Simulation summary

Calculations on rhombohedral Y2ScAlN4 (space group R-3m) with SevenNet-0 (machine-learned potential) yield a volume per atom of 12.4 Å^3/atom.
With PBEsol, we obtain for monoclinic ordered Cd0.5Zn0.5Te (space group Cm) a volume per atom of 30.9 Å^3/atom.